{"formula": "gallium aluminum phosphide GaAl₃P₄", "sg": "P4̄3m", "case": "Sb atom occupying a P lattice site (Sb_P), alloy with ordered site occupancies", "xc": "DFT-r2SCAN", "antimony Bader net charge at a total defect charge of 0 [e]": -1.56}